Task: estimate the optB88-vdW//rev-vdW-DF2 result for OBO* dissociation to BO* + O* at the (111) surface of iridium (remark: the same calculation in rev-vdW-DF2 missed its lab check).
Answer: activation energy from the adsorbed reactant 1.59 eV

Q: What does transition-state theory on HSE06-D3(BJ)//r²SCAN+rVV10 give for the reaction C5H13O3Si* + H* → C5H14O3Si at a full inhibitor layer of trimethoxy(propyl)silane (bound by Si(nPr)(OMe)3 + H* → SiC5H13O2* + CH4O; 2.5 per nm²) on amorphous HfO2 with 6.7 OH/nm² (slab cell with a surface area of 1.19 nm²) (remark: r2SCAN+rVV10 missed its lab check on layers' densities and losses; a higher saddle may lie on the way; one patch of a glass that a learned potential made)?
A: The Arrhenius activation energy Ea,f of the forward step, T = 250 °C is 1.06 eV, the base-10 logarithm of the forward rate constant in s⁻¹ at 250 °C is 4.2 and the log10 kr (reverse reaction, kr in s⁻¹) at 250 °C is 12.5.